* Y$_{2}$NiZn [P4/mmm]: PBEsol mean density of states in a window of roughly ±0.2 eV centred on E$_{F}$ 0.606 states/eV per atom, average v$_{F}$ 4.645 10⁵ m/s, Voigt–Reuss–Hill shear modulus 36.06 GPa, Hill-averaged Young's modulus 93.90 GPa, elastic constant C$_{11}$ 130.8 GPa, elastic constant C$_{12}$ 55.66 GPa
* Ba$_{2}$TaSnO$_{6}$ [P4/mmm], -0.75% [110] uniaxial strain: r2SCAN mean density of states in a window of roughly ±0.2 eV centred on E$_{F}$ 0.102 states/eV per atom, energy difference ΔE with respect to the unstrained lattice 0.572 meV per atom, uniaxial normal stress (compression negative) -1.677 GPa
* WCo$_{2}$Ni [P4/mmm]: r2SCAN+rVV10 mean density of states in a window of roughly ±0.2 eV centred on E$_{F}$ 0.489 states/eV per atom, average v$_{F}$ 2.469 10⁵ m/s
* ordered Sc$_{3}$Si$_{0.5}$Ge$_{0.5}$C [Fm$\bar{3}$m], -0.8% (001) biaxial strain: r2SCAN mean density of states in a window of roughly ±0.2 eV centred on E$_{F}$ 0.445 states/eV per atom, energy difference ΔE with respect to the unstrained lattice 2.024 meV per atom, average in-plane stress (σ$_{xx}$ + σ$_{yy}$)/2 (tensile > 0) -2.409 GPa
* As$_{4}$Te$_{3}$ [R$\bar{3}$m], under an applied pressure of 1.5 GPa: r2SCAN+D3(BJ) mean density of states in a window of roughly ±0.2 eV centred on E$_{F}$ 0.096 states/eV per atom
* PdNi$_{2}$Ge$_{4}$ [R$\bar{3}$m]: r2SCAN mean density of states in a window of roughly ±0.2 eV centred on E$_{F}$ 0.316 states/eV per atom
* Sc$_{3}$Pd$_{2}$Mg [P4/mmm]: HSE06 mean density of states in a window of roughly ±0.2 eV centred on E$_{F}$ 0.553 states/eV per atom
* Ba$_{2}$TiSnS$_{6}$ [Fm$\bar{3}$m]: v2-sregTM mean density of states in a window of roughly ±0.2 eV centred on E$_{F}$ 0.183 states/eV per atom